Compound & Symmetry & Method & Average volume per atom [Å³/atom] \\
\hline
LaInSe2 & Pmc21 & PET-OMat-S (machine-learned potential) & 27 \\
Y3Zn2Al3 & Cmcm & r2SCAN+D3(BJ)-ATM & 21 \\
Ti2RuSi2 & P4/mbm & r²SCAN & 15 \\
Nb2TiC3 & C2/m & GGA-PBEsol & 11 \\